Calculated properties

At the r2SCAN+rVV10 with HSE06 band edges level, SmRh(100)/calcium peroxide (001) (remark: this method failed a lab check: a barrier's change between two metals on one substrate; 4f levels left out) shows an Ec − EF at the interface of 1.80 eV and an EF − Ev at the interface of 3.30 eV.